compound & symmetry & case & functional & result & measured \\
\hline
Rb3V2Br9 & P63/mmc & u: 4.8, double counting: following, kelvin: 600 & PBEsol+DMFT at 600 K with U = 4.8 eV, paramagnetic & E$_{g}$ (DMFT, paramagnetic) 0.4 eV; max. long-lived local moment m$_{z}$ (DMFT, PM phase) 2.1 Bohr magnetons; largest single-axis instantaneous local moment from dynamical mean-field theory 2.32 Bohr magnetons & - \\
Ni4RhH4 & I4/m & - & r²SCAN & calculated band gap E$_{g}$ 0.00 eV & - \\
FeSbO$_{4}$ (iron(III) antimonate) & P2$_{1}$2$_{1}$2, #18 & - & a test of r2SCAN+U's magnetic order (no splitting calculated) & mean altermagnetic spin-splitting energy calculated with the HSE06 hybrid functional 0.000 eV & - \\
Mn4P2Se & I-4m2 & - & r2SCAN+rVV10 & ΔH$_{f}$ -0.61 eV atom⁻¹ & - \\
ordered MgTe$_{0.5}$S$_{0.5}$ & Cmmm, #65 & - & GGA-PBE & V/N 29.5 Å³/atom & - \\
KGe$_{3}$NbO$_{9}$ & P$\bar{6}$c2, #188 & - & r2SCAN+rVV10 & volumetric mass density 3.84 g cm⁻³; ΔE vs. competing phases 62 meV/atom; cohesive energy 5.42 eV atom⁻¹ & - \\
Ta$_{2}$PbO$_{5}$F$_{2}$ & Fmm2, #42 & - & r2SCAN+rVV10 & ΔH$_{f}$ -2.90 eV atom⁻¹ & - \\
ZnS (zinc(II) sulfide) & Pmn2$_{1}$, #31 & - & r²SCAN & volumetric mass density 4.05 g cm⁻³; ΔE vs. competing phases 30 meV/atom; cohesive energy 3.17 eV atom⁻¹ & ZnS (phase not stated): cohesive energy = 3.18 eV per atom (bulk 3D crystal); ZnS (wurtzite 2H, P63mc): density = 4.09 g/cm³ (X-ray density) \\